{"compound": "Li2TaNbO6", "space_group": "R3, rhombohedral", "system": "+1.6% equibiaxial strain in (0001), other strain components zero", "method": "DFT (PBEsol)", "mean electron effective mass [m_e]": 1.30}